r²SCAN run on triclinic Ra₂As₂O₇ (P1̄) finished: D_calc = 6.07 g cm⁻³, energy above the convex hull of competing phases = -8 meV atom⁻¹, cohesive energy (E_coh) = 4.82 eV/atom
r2SCAN+U run on monoclinic NaLi₂₃Mn₄Cl₃₂ (C2/m) finished: D_calc = 2.31 g cm⁻³, energy above the convex hull of competing phases = 5 meV atom⁻¹